Computed values

When the reactant complex of the gas-phase oxidative addition Ir(Me-amd)(CO) + H2O → IrH(Me-amd)(OH)(CO) (singlet; Me-amd: N,N'-dimethylacetamidinate) is calculated with r2SCAN-D4//ωB97X-D3(BJ) (remark: not checked against measurements), the enthalpy at 298 K relative to the separated reactants is -103.4 kJ/mol. When an intermediate of the proton-transfer (protolysis) reaction Ta(OH)3I2 + H2O → Ta(OH)4I + HI in the gas phase (2S + 1 = 1, sole reacting bonds: old H-O, new Ta-O) is calculated with ωB97M-V//ωB97X-D3(BJ) (remark: not checked against measurements), the enthalpy at 298 K relative to the separated reactants is -27.4 kJ/mol. We ran PBE0-D3(BJ)//ωB97X-D3(BJ) on the reactant complex of the gas-phase insertion SiH(N(CH3)2)3 + SiF2 → CH3N(CH3)Si(N(CH3)2)(SiHF2)N(CH3)CH3 (2S+1 = 1) (remark: not checked against measurements) and found that its enthalpy at 298 K relative to the separated reactants is -69.5 kJ/mol. We ran PBE0-D3(BJ)//ωB97X-D3(BJ) on the reactant complex of the gas-phase abstraction Ru(CH3)Cp(CO)2 + O → Ru(CH2)Cp(CO)2 + OH (spin multiplicity 3) (remark: not checked against measurements) and found that its enthalpy at 298 K relative to the separated reactants is -22.8 kJ/mol. We ran PBE0-D3(BJ)//ωB97X-D3(BJ) on the reactant complex of the gas-phase ligand exchange Sb(N(CH3)2)3 + AlCl3 → Sb(N(CH3)2)2Cl + Al(N(CH3)2)Cl2 (2S+1 = 1) (remark: not checked against measurements) and found that its enthalpy at 298 K relative to the separated reactants is -184.7 kJ/mol. When an intermediate of the gas-phase abstraction MoO2Br2 + GeH3 → MoO2Br + GeH3Br (doublet, with both the old and the new bonds, off the path) is calculated with PBE0-D3(BJ)//ωB97X-D3(BJ) (remark: not checked against measurements), the enthalpy at 298 K relative to the separated reactants is -61.7 kJ/mol. We ran PW6B95-D3(BJ)//ωB97X-D3(BJ) on the product complex for the gas-phase ligand-exchange reaction InHF2 + BH3 → InH2F + BH2F (2S+1 = 1) (remark: not checked against measurements) and found that its enthalpy at 298 K relative to the separated reactants is -208.5 kJ/mol. When the reactant complex of the gas-phase abstraction MoO2(acac)2 + CH3 → MoO2(CH3C(O)CHC(CH2)O)(acac) + CH4 (doublet; acac: acetylacetonate) is calculated with PW6B95-D3(BJ)//ωB97X-D3(BJ) (remark: not checked against measurements), the enthalpy at 298 K relative to the separated reactants is -8.1 kJ/mol. When the reactant complex of the gas-phase ligand exchange Cu(iPr-amd) + Al(N(CH3)2)3 → Cu(N(CH3)2) + Al(N(CH3)2)2(iPr-amd) (singlet; iPr-amd: N,N'-diisopropylacetamidinate) is calculated with ωB97M-V//ωB97X-D3(BJ) (remark: not checked against measurements), the enthalpy at 298 K relative to the separated reactants is -152.2 kJ/mol. We ran PW6B95-D3(BJ)//ωB97X-D3(BJ) on the reactant complex of the gas-phase insertion TaBr5 + GeH2 → Ta(GeH2Br)Br4 (singlet) (remark: not checked against measurements) and found that its enthalpy at 298 K relative to the separated reactants is -127.4 kJ/mol. We ran r2SCAN-D4//ωB97X-D3(BJ) on the reactant complex of the gas-phase abstraction Rh(EtCp)(cod) + H → Rh(cyclo[C(CHCH3)CHCHCHCH])(cod) + H2 (doublet; cod: 1,5-cyclooctadiene) (remark: not checked against measurements) and found that its enthalpy at 298 K relative to the separated reactants is -79.0 kJ/mol. When the initial complex formed between Sc(OH)Br2 and H2O in the gas phase before protolytic cleavage to Sc(OH)2Br and HBr (2S+1 = 1) is calculated with r2SCAN-D4//ωB97X-D3(BJ) (remark: not checked against measurements), the enthalpy at 298 K relative to the separated reactants is -113.2 kJ/mol. We ran ωB97M-V//ωB97X-D3(BJ) on the pre-reaction complex of the gas-phase oxidative addition IrH(PF3)3 + NH3 → IrH2(NH2)(PF3)3 (2S+1 = 1) (remark: not checked against measurements; strong spin-orbit coupling is left out) and found that its enthalpy at 298 K relative to the separated reactants is -107.4 kJ/mol. We ran PW6B95-D3(BJ)//ωB97X-D3(BJ) on the reactant complex of the gas-phase addition MoO2Cl2 + SiH3N(CH3)2 → MoO(N(CH3)2)(SiH3O)Cl2 (singlet) (remark: not checked against measurements) and found that its enthalpy at 298 K relative to the separated reactants is -59.6 kJ/mol. We ran PBE0-D3(BJ)//ωB97X-D3(BJ) on the reactant complex of the gas-phase insertion MoHCp(CO)3 + SiCl2 → Mo(SiHCl2)Cp(CO)3 (2S+1 = 1) (remark: not checked against measurements) and found that its enthalpy at 298 K relative to the separated reactants is -49.6 kJ/mol. When the product complex for the gas-phase ligand-exchange reaction NiCl2 + AlH(CH3)2 → NiHCl + Al(CH3)2Cl (spin multiplicity 3) is calculated with r2SCAN-D4//ωB97X-D3(BJ) (remark: not checked against measurements), the enthalpy at 298 K relative to the separated reactants is -173.7 kJ/mol. We ran ωB97M-V//ωB97X-D3(BJ) on the reactant complex of the gas-phase abstraction Hf(CH3O)4 + O → Hf(CH3O)3(HCHO) + OH (triplet) (remark: not checked against measurements) and found that its enthalpy at 298 K relative to the separated reactants is -38.6 kJ/mol. When the reactant complex of the gas-phase abstraction Ti(CH3CH(CH3)O)4 + CH3 → Ti(CH3CH(CH2)O)(CH3CH(CH3)O)3 + CH4 (calculated as a doublet) is calculated with r2SCAN-D4//ωB97X-D3(BJ) (remark: not checked against measurements), the enthalpy at 298 K relative to the separated reactants is -5.5 kJ/mol. We ran PW6B95-D3(BJ)//ωB97X-D3(BJ) on the product complex of the gas-phase protonolysis Ta(N(CH3)2)5 + H2O2 → Ta(N(CH3)2)4(OOH) + HN(CH3)2 (2S+1 = 1) (remark: not checked against measurements) and found that its enthalpy at 298 K relative to the separated reactants is -108.4 kJ/mol. We ran PBE0-D3(BJ)//ωB97X-D3(BJ) on the product complex of the gas-phase ligand exchange Rh(hfac)(CO)2 + SiH2Cl2 → RhH(CO)2 + SiHCl2OC(CF3)(CHC(CF3)(O)) (singlet; hfac: hexafluoroacetylacetonate) (remark: not checked against measurements) and found that its enthalpy at 298 K relative to the separated reactants is 16.1 kJ/mol. We ran PW6B95-D3(BJ)//ωB97X-D3(BJ) on the complex formed between SnCl4 and SiCl3 prior to the gas-phase abstraction yielding SnCl3 and SiCl4 (calculated as a doublet) (remark: not checked against measurements) and found that its enthalpy at 298 K relative to the separated reactants is -16.6 kJ/mol. When the product complex of the gas-phase protolysis Nb((CH3)3CN)(N(CH3)2)3 + N2H4 → Nb((CH3)3CN)(N(CH3)2)2(NH2NH) + HN(CH3)2 (2S+1 = 1) is calculated with PBE0-D3(BJ)//ωB97X-D3(BJ) (remark: not checked against measurements), the enthalpy at 298 K relative to the separated reactants is -56.2 kJ/mol. When the product complex of the gas-phase protonolysis Sb(N(CH3)2)3 + CH3OH → Sb(N(CH3)2)2(CH3O) + HN(CH3)2 (2S+1 = 1) is calculated with PW6B95-D3(BJ)//ωB97X-D3(BJ) (remark: not checked against measurements), the enthalpy at 298 K relative to the separated reactants is -58.3 kJ/mol. We ran PBE0-D3(BJ)//ωB97X-D3(BJ) on the product complex of the gas-phase abstraction Ti(CH3CH(CH3)O)4 + OH → Ti(CH3CH(CH3)O)3(CH3C(CH3)O) + H2O (calculated as a doublet) (remark: not checked against measurements) and found that its enthalpy at 298 K relative to the separated reactants is -145.9 kJ/mol. We ran ωB97M-V//ωB97X-D3(BJ) on the product complex of the gas-phase protolysis Rh(CH2CHCHCH2)Cp + CH3OH → Rh(CH2CHCHCH2)(CH3O) + CpH (singlet) (remark: not checked against measurements) and found that its enthalpy at 298 K relative to the separated reactants is 96.0 kJ/mol. We ran r2SCAN-D4//ωB97X-D3(BJ) on the product complex for the gas-phase ligand-exchange reaction Rh(CH3)3F3 + Al(CH3)3 → Rh(CH3)4F2 + Al(CH3)2F (calculated as a doublet) (remark: not checked against measurements; a species has a lower, rearranged form) and found that its enthalpy at 298 K relative to the separated reactants is -312.7 kJ/mol. When the prereaction complex for the ligand exchange RhCl(CO)2(g) + GeH4(g) → RhH(CO)2(g) + GeH3Cl(g) (2S+1 = 1) is calculated with PBE0-D3(BJ)//ωB97X-D3(BJ) (remark: not checked against measurements), the enthalpy at 298 K relative to the separated reactants is -73.1 kJ/mol. When the reactant complex of the gas-phase protolysis Ru(acac)2(CO)2 + HCOOH → Ru(HCOO)(acac)(CO)2 + Hacac (singlet; Hacac: acetylacetone (enol), acac: acetylacetonate) is calculated with PW6B95-D3(BJ)//ωB97X-D3(BJ) (remark: not checked against measurements), the enthalpy at 298 K relative to the separated reactants is -44.5 kJ/mol. We ran PBE0-D3(BJ)//ωB97X-D3(BJ) on an intermediate of the gas-phase silylation Mo(N(CH3)2)4 + SiH2Cl2 → Mo(N(CH3)2)3(SiHCl2) + HN(CH3)2 (2S + 1 = 1, sole reacting bonds: old Mo-N, new H-N) (remark: not checked against measurements) and found that its enthalpy at 298 K relative to the separated reactants is 71.1 kJ/mol. We ran PBE0-D3(BJ)//ωB97X-D3(BJ) on the prereaction complex for the ligand exchange Co(CH2CHCH2)(CO)3(g) + AlH(CH3)2(g) → CoH(CO)3(g) + Al(CH2CHCH2)(CH3)2(g) (2S+1 = 1) (remark: not checked against measurements) and found that its enthalpy at 298 K relative to the separated reactants is -32.7 kJ/mol. When the reactant complex of the gas-phase abstraction Rh(cod)Cp + Br → Rh(cyclo[CH2CH2CHCHCH2CHCHCH])Cp + HBr (doublet; cod: 1,5-cyclooctadiene) is calculated with r2SCAN-D4//ωB97X-D3(BJ) (remark: not checked against measurements), the enthalpy at 298 K relative to the separated reactants is -117.3 kJ/mol. We ran PBE0-D3(BJ)//ωB97X-D3(BJ) on the initial complex formed between Nb(NH2)2Cl3 and NH3 in the gas phase before protolytic cleavage to Nb(NH2)3Cl2 and HCl (2S+1 = 1) (remark: not checked against measurements) and found that its enthalpy at 298 K relative to the separated reactants is -91.7 kJ/mol.